Crystal	Symmetry	Method	Cell volume per atom [Å³ per atom]
Mg<sub>5</sub>Ir<sub>3</sub>O<sub>12</sub>	P-62m	DFT-r2SCAN	10.4
KAgSn	I4/mmm	r2SCAN+rVV10	30.2
Li<sub>2</sub>ZnSiTe<sub>4</sub>	I-42m	HSE06+D3	26.9
CaZrPd<sub>2</sub>	P4/mmm	DFT-r2SCAN	20.6